Crystal & Space group & System & Theory & Result \\
\hline
tetragonal Ge$_{3}$S$_{2}$Se & P4/mmm & - & DFT (PBEsol) & lowest optical-branch frequency at the BZ center (negative for an imaginary mode) -102.8 cm^-1 \\
cubic lithium thioantimonate & P$\bar{4}$3m & -0.5% biaxial strain in the (001) plane & DFT (r2SCAN) & lowest optical-branch frequency at the BZ center (negative for an imaginary mode) 125.5 cm^-1; mean electronic dielectric constant ε$_{∞}$ 4.184; mean long-wavelength refractive index 2.046 \\
KTe & Pbam & on the lattice of RbTe & DFT (r2SCAN) & lowest optical-branch frequency at the BZ center (negative for an imaginary mode) 27.67 cm^-1 \\
tetragonal LiCo$_{2}$GaS$_{4}$ & I$\bar{4}$2m & - & DFT (r2SCAN) & lowest optical-branch frequency at the BZ center (negative for an imaginary mode) 123.3 cm^-1 \\
rutile ruthenium oxide & - & +3% biaxial strain in the (110) plane, other dimensions held & SevenNet-l3i5 (machine-learned potential) & lowest optical-branch frequency at the BZ center (negative for an imaginary mode) 135.4 cm^-1 \\
tetragonal Nb$_{2}$Pd & I4/mcm & - & hybrid DFT (HSE06) & lowest optical-branch frequency at the BZ center (negative for an imaginary mode) 66.02 cm^-1 \\
orthorhombic SrMgZn$_{2}$F$_{8}$ & Cmmm & +2.4% biaxial strain in the (001) plane, other dimensions held & DFT (r2SCAN) & lowest optical-branch frequency at the BZ center (negative for an imaginary mode) 53.50 cm^-1; mean electronic dielectric constant ε$_{∞}$ 2.172; mean long-wavelength refractive index 1.474 \\
cubic VMnAl$_{2}$ & F$\bar{4}$3m & -3% uniaxial strain along [110], other dimensions held & PET-OMat-S (machine-learned potential) & lowest optical-branch frequency at the BZ center (negative for an imaginary mode) 193.0 cm^-1 \\
tetragonal LaPdSn$_{2}$Si & I4mm & - & DFT (PBEsol) & lowest optical-branch frequency at the BZ center (negative for an imaginary mode) 77.11 cm^-1 \\
monoclinic bismuth tetroxide & C2/c & -1.6% uniaxial strain along [100] & DFT (PBEsol) & lowest optical-branch frequency at the BZ center (negative for an imaginary mode) 53.65 cm^-1 \\
monoclinic NiC$_{2}$N$_{2}$SeS & Cm & - & r2SCAN+rVV10 & lowest optical-branch frequency at the BZ center (negative for an imaginary mode) 114.9 cm^-1 \\
AgCuF6 & R-3 & +2.4% biaxial strain in the (11-20) plane & HISS & lowest optical-branch frequency at the BZ center (negative for an imaginary mode) 103.6 cm^-1 \\